Simulation summary

crystal & case & functional & remark & result \\
\hline
SiH2I2(ads) → SiH2I(ads) + I(ads) on Si-terminated C54-phase TiSi2(111) & - & harmonic transition-state theory on r2SCAN+rVV10//rev-vdW-DF2 & the same calculation in rev-vdW-DF2 missed its lab check on barriers; a pose with a barely broken bond is lower; it probably has a faster way to split & log10(kf/s⁻¹) at 200 °C 8.4; log10(kf/s⁻¹) at 300 °C 9.1; log10(kf/s⁻¹) at 400 °C 9.7 \\
the reaction Me-amd* → CH3NC(CH3)NCH2* + H* on Ir(111) & Me-amd: N,N'-dimethylacetamidinate & harmonic transition-state theory on rev-vdW-DF2 & this method missed its lab check on barriers & log10(kf/s⁻¹) at 200 °C 7.0; log10(kf/s⁻¹) at 300 °C 8.0; log10(kf/s⁻¹) at 400 °C 8.8; common logarithm of the rate constant of the back reaction in s⁻¹ per site, at 300 °C and unit coverages 4.0 \\
dissociation step *CHNH2 → *NH2 + *CH on the (110) facet of IrAl terminated by both Al and Ir & - & harmonic transition-state theory on rev-vdW-DF2 & this method missed its lab check on barriers & log10(kf/s⁻¹) at 200 °C 2.0; log10(kf/s⁻¹) at 300 °C 3.9; log10(kf/s⁻¹) at 400 °C 5.3; common logarithm of the rate constant of the back reaction in s⁻¹ per site, at 300 °C and unit coverages 5.9 \\
the reaction AlH2(N(CH3)3)* → AlH(N(CH3)3)* + H* on Ru(0001) & - & harmonic transition-state theory on r2SCAN+rVV10//rev-vdW-DF2 & the same calculation in rev-vdW-DF2 missed its lab check on barriers & log10(kf/s⁻¹) at 200 °C 12.7; log10(kf/s⁻¹) at 300 °C 12.8; log10(kf/s⁻¹) at 400 °C 13.0; common logarithm of the rate constant of the back reaction in s⁻¹ per site, at 300 °C and unit coverages 12.5 \\
reaction Rh(cyclo[CH2CH2CHCHCH2CHCHCH])(acac)* → Rh(acac)* + cyclo[CH2CH2CHCHCH2CHCHCH]* on Rh(211) & acac: acetylacetonate & harmonic transition-state theory on rev-vdW-DF2 & this method missed its lab check on barriers & log10(kf/s⁻¹) at 200 °C 7.5; log10(kf/s⁻¹) at 300 °C 8.4; log10(kf/s⁻¹) at 400 °C 9.1; common logarithm of the rate constant of the back reaction in s⁻¹ per site, at 300 °C and unit coverages 7.0 \\
elementary step *Al(CH3) + *H → *Al + *CH4 over Mo(111) & - & harmonic transition-state theory on optB88-vdW//rev-vdW-DF2 & the same calculation in rev-vdW-DF2 missed its lab check on barriers & log10 k_fwd (s⁻¹ per site, unit coverages) at 200 °C 4.4; log10 k_fwd (s⁻¹ per site, unit coverages) at 300 °C 5.9; log10 k_fwd (s⁻¹ per site, unit coverages) at 400 °C 7.0; common logarithm of the rate constant of the back reaction in s⁻¹ per site, at 300 °C and unit coverages 6.1 \\
elementary reaction Ru(CH2C(CH)CH2)(CO)3* → Ru(CO)3* + CH2C(CH)CH2* on the Al termination of RuAl(100) & - & harmonic transition-state theory on rev-vdW-DF2 & this method missed its lab check on barriers & log10(kf/s⁻¹) at 200 °C 8.9; log10(kf/s⁻¹) at 300 °C 9.7; log10(kf/s⁻¹) at 400 °C 10.3; common logarithm of the rate constant of the back reaction in s⁻¹ per site, at 300 °C and unit coverages 2.2 \\
MoNF3* + H* → MoNF2* + HF* on the Mo/N-terminated β-Mo2N(001) surface & - & harmonic transition-state theory on rev-vdW-DF2 & this method missed its lab check on barriers & log10 k_fwd (s⁻¹ per site, unit coverages) at 200 °C -10.4; log10 k_fwd (s⁻¹ per site, unit coverages) at 300 °C -6.1; log10 k_fwd (s⁻¹ per site, unit coverages) at 400 °C -3.1; common logarithm of the rate constant of the back reaction in s⁻¹ per site, at 300 °C and unit coverages 10.3 \\
SiHOC(CH3)(CHC(CH3)(O))* → SiOC(CH3)(CHC(CH3)(O))* + H* on Ni/Si-terminated NiSi(111) & - & harmonic transition-state theory on rev-vdW-DF2 & this method missed its lab check on barriers; the saddle has no imaginary mode on a rigid slab; the saddle is mainly another motion than the bond's breaking & log10(kf/s⁻¹) at 200 °C 6.8; log10(kf/s⁻¹) at 300 °C 7.6; log10(kf/s⁻¹) at 400 °C 8.2 \\
the reaction Si(CH3)(CHCH2)* → SiCHCH2* + CH3* on Cu(111) & - & harmonic transition-state theory on r2SCAN+rVV10//rev-vdW-DF2 & the same calculation in rev-vdW-DF2 missed its lab check on barriers & log10(kf/s⁻¹) at 200 °C -0.7; log10(kf/s⁻¹) at 300 °C 1.7; log10(kf/s⁻¹) at 400 °C 3.4; common logarithm of the rate constant of the back reaction in s⁻¹ per site, at 300 °C and unit coverages 8.1 \\
CH3N(C)CHCN(C)CH3* dissociation into CH3N(C)CHC* and CH3NC* on Co(0001) & - & harmonic transition-state theory on optB88-vdW//rev-vdW-DF2 & the same calculation in rev-vdW-DF2 missed its lab check on barriers & log10(kf/s⁻¹) at 200 °C 6.1; log10(kf/s⁻¹) at 300 °C 7.3; log10(kf/s⁻¹) at 400 °C 8.2; common logarithm of the rate constant of the back reaction in s⁻¹ per site, at 300 °C and unit coverages 3.2 \\
reaction Ti(N(CH3)2)2Cl2* → Ti(CH3NCH2)(N(CH3)2)Cl2* + H* on Al-terminated Al3Ti(110) & - & harmonic transition-state theory on r2SCAN+rVV10//rev-vdW-DF2 & the same calculation in rev-vdW-DF2 missed its lab check on barriers & log10(kf/s⁻¹) at 200 °C -2.9; log10(kf/s⁻¹) at 300 °C -0.1; log10(kf/s⁻¹) at 400 °C 1.9; common logarithm of the rate constant of the back reaction in s⁻¹ per site, at 300 °C and unit coverages 3.4; log10 of the reaction probability per gas-surface collision at 300 °C -2.2 \\
reaction cyclo[C(CC)CCHCHCH]* → CCHCHCHCCC* on Al/Co-terminated CoAl(110) & - & harmonic transition-state theory on rev-vdW-DF2 & this method missed its lab check on barriers & log10(kf/s⁻¹) at 200 °C 4.8; log10(kf/s⁻¹) at 300 °C 6.4; log10(kf/s⁻¹) at 400 °C 7.5; log10 kr (s⁻¹) for the reverse reaction at 300 °C 7.9 \\
the reaction C2H4* → 2 CH2* on Al/Ni-terminated NiAl(110) & - & harmonic transition-state theory on r2SCAN+rVV10//rev-vdW-DF2 & the same calculation in rev-vdW-DF2 missed its lab check on barriers & log10(kf/s⁻¹) at 200 °C -0.1; log10(kf/s⁻¹) at 300 °C 2.1; log10(kf/s⁻¹) at 400 °C 3.7; common logarithm of the rate constant of the back reaction in s⁻¹ per site, at 300 °C and unit coverages 9.2; log10 of the reaction probability per gas-surface collision at 300 °C -8.6 \\
*Ti(NH2)F4 + *H → *Ti(NH2)F3 + *HF on the mixed N/Ti-terminated TiN(100) surface & - & harmonic transition-state theory on r2SCAN+rVV10//rev-vdW-DF2 & the same calculation in rev-vdW-DF2 missed its lab check on barriers; a reactant or product has no intact minimum & log10 k_fwd (s⁻¹ per site, unit coverages) at 200 °C -8.6; log10 k_fwd (s⁻¹ per site, unit coverages) at 300 °C -4.7; log10 k_fwd (s⁻¹ per site, unit coverages) at 400 °C -2.0 \\
cyclopentadienyl formation via cyclo[CH(SiH2)CHCHCHCH]* → C5H5* + SiH2* on MnP-type RhSi(011) with Si termination (lattice constants b < a < c) & - & harmonic transition-state theory on optB88-vdW//rev-vdW-DF2 & the same calculation in rev-vdW-DF2 missed its lab check on barriers & log10(kf/s⁻¹) at 200 °C 6.3; log10(kf/s⁻¹) at 300 °C 7.7; log10(kf/s⁻¹) at 400 °C 8.7; common logarithm of the rate constant of the back reaction in s⁻¹ per site, at 300 °C and unit coverages 10.4 \\